First-principles data

formula	symmetry	system	theory	remark	result
C6H5N3OS	P21, No. 4	at 4 gigapascals	PET-MAD-S 1.6+D3(BJ) (machine-learned potential)	without LO-TO splitting	ω_max(Γ) 3215 1/cm
Fe3Cr	P-6m2, No. 187	-	WC	-	volume 10 A^3/atom
Co2Ni2Cu3	Imm2	-1.5% uniaxial strain along [001]	MACE-MPA-0 (machine-learned potential)	-	energy relative to the unstrained structure 1.873 meV/atom; uniaxial stress (tension positive) -3.619 GPa
Ga2Ti6N	Fm-3m, No. 225	-	MACE-MPA-0 (machine-learned potential)	-	ΔEf -0.7 eV/atom